[r2SCAN on r2SCAN+rVV10 geometries] HfO2(-111) (monoclinic, hydroxylated, 2.3 terminal OH + 2.3 bridging OH + 2.3 H2O per nm²), Cl atom (bonded to Hf, and to Hf of the surface) of intact adsorbed HfCl4, adsorbed at a surface density of 0.76 × 10¹⁴ per cm² (remark: a bond of the surface opens): ground-state Bader charge of Cl = -0.69 e, Bader charge on Cl in the core-hole state, including the charge of the hole = 0.01 e, ΔN_Bader of the adsorbate (core-hole state minus ground state, overestimates charge transfer) = 0.19
[r2SCAN on r2SCAN+rVV10 geometries] Ge(100)-(2×1), with one SH and one H on each dimer, and every SH on the same side of the row, Cl atom (in Cl3Hf; bonded to Hf; Cl-Hf 2.38 Å; one of 2 alike) of the adsorbed product of the step S-H* + HfCl4 → S-HfCl3* + HCl, coverage 0.78 per nm² (remark: the product may have lower forms): ground-state Bader charge of Cl = -0.64 e, Bader charge on Cl in the core-hole state, including the charge of the hole = 0.04 e, ΔN_Bader of the adsorbate (core-hole state minus ground state, overestimates charge transfer) = 0.23
[r2SCAN on r2SCAN+rVV10 geometries] Ru(0001) surface with a 1/4 ML p(2×2) oxygen adlayer in hcp hollow sites, Cl atom (in Cl4W; bonded to W, and to 2 Ru of the surface; Cl-W 2.75 Å, Cl-surface Ru 2.52 Å) of reacted WCl6 (split into Cl4W (on O and Ru) and 2 × Cl (on Ru)), adsorbed at a surface density of 0.99 × 10¹⁴ per cm² (remark: other products may be lower): ground-state Bader charge of Cl = -0.48 e, Bader charge on Cl in the core-hole state, including the charge of the hole = -0.01 e, ΔN_Bader of the adsorbate (core-hole state minus ground state, overestimates charge transfer) = 0.71
[r2SCAN on r2SCAN+rVV10 geometries] bare Al(111) surface, Cl atom (bonded to Ta; Cl-Ta 2.37 Å) of intact adsorbed TaCl5, adsorbed at a surface density of 0.91 × 10¹⁴ per cm² (remark: a charge-transfer final state, so the main line may lie higher): Bader charge on Cl in the core-hole state, including the charge of the hole = 0.01 e, ΔN_Bader of the adsorbate (core-hole state minus ground state, overestimates charge transfer) = 1.07
[r2SCAN on r2SCAN+rVV10 geometries] bare W(110) surface, Cl atom (bonded to 3 W of the surface; one of 3 alike) of reacted NbCl5 (split into Cl2Nb (on W) and 3 × Cl (on W)), adsorbed at a surface density of 0.88 × 10¹⁴ per cm² (remark: other products may be lower): ground-state Bader charge of Cl = -0.65 e, Bader charge on Cl in the core-hole state, including the charge of the hole = -0.14 e, ΔN_Bader of the adsorbate (core-hole state minus ground state, overestimates charge transfer) = 0.60
[r2SCAN on r2SCAN+rVV10 geometries] bare Cu(111) surface, Cl atom (bonded to Al, and to Cu of the surface; one of 2 alike) of intact adsorbed AlMeCl2, adsorbed at a surface density of 1.14 × 10¹⁴ per cm²: ground-state Bader charge of Cl = -0.74 e, Bader charge on Cl in the core-hole state, including the charge of the hole = -0.09 e, ΔN_Bader of the adsorbate (core-hole state minus ground state, overestimates charge transfer) = 0.55
[r2SCAN on r2SCAN+rVV10 geometries] wurtzite ZnO(10-10) bearing 11.9 F per nm² after fluorination, Cl atom (in Cl3Si; bonded to Si; one of 3 alike) of reacted SiCl4 (split into Cl3Si (on O) and Cl (on Zn)), adsorbed at a surface density of 0.75 × 10¹⁴ per cm² (remark: the surface is metastable, as it has a lower form; other products may be lower): ground-state Bader charge of Cl = -0.72 e, Bader charge on Cl in the core-hole state, including the charge of the hole = 0.02 e, ΔN_Bader of the adsorbate (core-hole state minus ground state, overestimates charge transfer) = 0.16, initial-state Cl 2p3/2 CLS range over like atoms (max − min) = 0.24 eV